Calculated properties

At the Boltzmann transport at a constant relaxation time (r2SCAN's bands fitted to HSE06's, with spin-orbit coupling) level, Ag2ZnGeTe4 in I-4, No. 82 (temperature: 300, bands: hse06, doping: 19) shows a Seebeck coefficient with 10¹⁹ electrons per cm³ at 300 K from the bands alone of -224 μV/K, a conductivity mass with 10¹⁹ electrons per cm³ at 300 K of 0.30 mₑ, a complexity factor with 10¹⁹ electrons per cm³ at 300 K of 2.5, a peak power factor with electrons at 300 K for 10 fs of 5.7 μW/(cm K²), a peak power factor with electrons at 300 K for 10 fs along the best axis of 6.3 μW/(cm K²) and a ratio of the best axis's peak power factor with electrons at 300 K to the worst axis's at that doping of 1.4. At the Boltzmann transport at a constant relaxation time (r2SCAN's bands fitted to HSE06's, with spin-orbit coupling) level, pyrite-type CdSe2 (temperature: 300, bands: hse06, doping: 19) shows a Seebeck coefficient with 10¹⁹ electrons per cm³ at 300 K from the bands alone of -373 μV/K, a conductivity mass with 10¹⁹ electrons per cm³ at 300 K of 0.52 mₑ, a complexity factor with 10¹⁹ electrons per cm³ at 300 K of 6.6, a peak power factor with electrons at 300 K for 10 fs of 19.2 μW/(cm K²), a peak power factor with electrons at 300 K for 10 fs along the best axis of 19.2 μW/(cm K²) and a ratio of the best axis's peak power factor with electrons at 300 K to the worst axis's at that doping of 1.0. According to Boltzmann transport at a constant relaxation time (r2SCAN's bands fitted to HSE06's, with spin-orbit coupling), wurtzstannite Cu2ZnSnS4 (temperature: 300, bands: hse06, doping: 19) has a Seebeck coefficient with 10¹⁹ electrons per cm³ at 300 K from the bands alone of -114 μV/K, a conductivity mass with 10¹⁹ electrons per cm³ at 300 K of 0.22 mₑ, a complexity factor with 10¹⁹ electrons per cm³ at 300 K of 0.8, a peak power factor with electrons at 300 K for 10 fs of 1.7 μW/(cm K²), a peak power factor with electrons at 300 K for 10 fs along the best axis of 1.9 μW/(cm K²) and a ratio of the best axis's peak power factor with electrons at 300 K to the worst axis's at that doping of 1.4.